Calculated properties

compound	symmetry	system	theory	remark	result
Ba3Ni2O6	I4/mmm	-2.4% biaxial strain in the (100) plane	r²SCAN	-	volume 15 Å³/atom
PbZn3SeTe3	Amm2	-	GGA-PBEsol	without LO-TO splitting	top optical phonon 199 cm-1
Rb2SnH5F	I4mm	-	AM05	without LO-TO splitting	top optical phonon 1567 cm-1
zirconium(IV) sulfide	P6_3mc	(0001) biaxial strain, ε = +0.5%	r2SCAN+D3(BJ)	-	mean electron mass 0.73 m_e
PbHg3Te4	Amm2	Amm2 configuration	GGA-PBEsol	-	volume 37 Å³/atom
Ba4SbAsBr2	I-4m2	-	PET-OMat-S (machine-learned potential)	-	volume 41 Å³/atom
ordered Ag3OCl0.5Br0.5	Cmmm	-	r²SCAN	doubtful	energy of formation -0.3 eV/atom
Fe2Co7Pt3	Cm	(001) biaxial strain, ε = -1%	GGA-PBEsol	-	longest distance from Co to its first shell of neighbours 2.746 Å; strain normal to the (001) plane 0.793 %
Ba2IrPtIn4	Amm2	-	GGA-PBEsol	doubtful	density of states within about 0.2 eV of the Fermi level 0.387 states/eV per atom
CBrN	P4/nmm	-	HSE06+D3	-	mean electron mass 0.68 m_e
Nb5Mo	P4/mmm	+5.4% shear, axes [001] and [110]	GGA-PBEsol	-	density of states within about 0.2 eV of the Fermi level 1.144 states/eV per atom; energy relative to the unstrained cell 5.648 meV/atom; shear stress 1.840 GPa
Sn2Ta2O7	C2/m	-	HSEsol	-	computed band gap 2.6 eV